First-principles data

Formula	Case	Method	Remark	E(singlet) − E(triplet) [eV]
gaseous SnH⁻	triplet, anion of: tin monohydride	ωB97M-V//ωB97X-D3(BJ)	the singlet is spin-contaminated, so the true gap is probably about twice this	0.18
gaseous Hf(O)H⁺	triplet, rearranged, cation of: hydridooxohafnium	B2GP-PLYP-D3(BJ)//ωB97X-D3(BJ)	-	-0.01
gaseous SOCl⁻	triplet, anion of: chlorooxosulfur	r²SCAN-D4//ωB97X-D3(BJ)	a ground state's spin is unsure	0.15
gaseous Co(MeCp)(CO)	name: carbonyl(methylcyclopentadienyl)cobalt	r²SCAN-D4//ωB97X-D3(BJ)	the singlet is spin-contaminated, so the true gap is probably about twice this	0.45
gaseous TaH	name: tantalum monohydride	r²SCAN-D4//ωB97X-D3(BJ)	the singlet is spin-contaminated, so the true gap is probably about twice this; a ground state's spin is unsure	0.17
gaseous CoCp(CO)	name: carbonyl(cyclopentadienyl)cobalt	B2GP-PLYP-D3(BJ)//ωB97X-D3(BJ)	the singlet is spin-contaminated, so the true gap is probably about twice this	0.45
gaseous NiCl2(SMe2)	name: dichloro(dimethyl sulfide)nickel	PBE0-D3(BJ)//ωB97X-D3(BJ)	the singlet is spin-contaminated, so the true gap may differ much	0.40
gaseous Ti(OtBu)2	name: bis(tert-butoxo)titanium	r²SCAN-D4//ωB97X-D3(BJ)	the singlet is spin-contaminated, so the true gap is probably about twice this	0.42
gaseous Te(OH)⁺	triplet, cation of: hydroxotellurium	B2GP-PLYP-D3(BJ)//ωB97X-D3(BJ)	the singlet is spin-contaminated, so the true gap is probably about twice this	0.32
gaseous TiCl2(NEtMe)⁻	triplet, anion of: dichloro(ethylmethylamido)titanium	ωB97M-V//ωB97X-D3(BJ)	the singlet is spin-contaminated, so the true gap may differ much	0.21
gaseous MoOCl(NEt2)	name: chloro(diethylamido)oxomolybdenum	ωB97M-V//ωB97X-D3(BJ)	the singlet is spin-contaminated, so the true gap may differ much; a ground state's spin is unsure	0.07
gaseous MoCl3(NEtMe)	name: trichloro(ethylmethylamido)molybdenum	B2GP-PLYP-D3(BJ)//ωB97X-D3(BJ)	the singlet is spin-contaminated, so the true gap is probably about twice this	0.30
gaseous NiCl2(py)	name: dichloro(pyridine)nickel	B2GP-PLYP-D3(BJ)//ωB97X-D3(BJ)	the singlet is spin-contaminated, so the true gap is probably about twice this	0.64
gaseous SeH⁺	triplet, cation of: selenium monohydride	PBE0-D3(BJ)//ωB97X-D3(BJ)	the singlet is spin-contaminated, so the true gap is probably about twice this	0.44
gaseous NiOI⁻	triplet, anion of: iodooxonickel	B2GP-PLYP-D3(BJ)//ωB97X-D3(BJ)	the singlet is spin-contaminated, so the true gap is probably about twice this	0.32
gaseous MoMeCl4⁻	triplet, anion of: tetrachloro(methyl)molybdenum	PBE0-D3(BJ)//ωB97X-D3(BJ)	the singlet is spin-contaminated, so the true gap is probably about twice this	0.37
gaseous Zr(OH)2	name: dihydroxozirconium	r²SCAN-D4//ωB97X-D3(BJ)	the singlet is spin-contaminated, so the true gap may differ much; a ground state's spin is unsure	0.08
gaseous ScCp	name: (cyclopentadienyl)scandium	ωB97M-V//ωB97X-D3(BJ)	the singlet is spin-contaminated, so the true gap is probably about twice this	0.12
gaseous IrCp(PH3)	name: (cyclopentadienyl)(phosphine)iridium	ωB97M-V//ωB97X-D3(BJ)	the singlet is spin-contaminated, so the true gap is probably about twice this	0.21
gaseous Nb(NH2)2⁺	triplet, cation of: diamidoniobium	PBE0-D3(BJ)//ωB97X-D3(BJ)	the singlet is spin-contaminated, so the true gap is probably about twice this	0.29
gaseous RhCp2⁻	triplet, anion of: bis(cyclopentadienyl)rhodium	B2GP-PLYP-D3(BJ)//ωB97X-D3(BJ)	the singlet is spin-contaminated, so the true gap is probably about twice this	0.27
gaseous Mo(OH)3⁻	triplet, anion of: trihydroxomolybdenum	PBE0-D3(BJ)//ωB97X-D3(BJ)	the singlet is spin-contaminated, so the true gap is probably about twice this	0.49
gaseous ReO2⁺	triplet, cation of: rhenium dioxide	B2GP-PLYP-D3(BJ)//ωB97X-D3(BJ)	the singlet is spin-contaminated, so the true gap may differ much; a ground state's spin is unsure	0.13
gaseous WHCl2⁺	triplet, cation of: dichlorohydridotungsten	ωB97M-V//ωB97X-D3(BJ)	the singlet is spin-contaminated, so the true gap is probably about twice this	0.32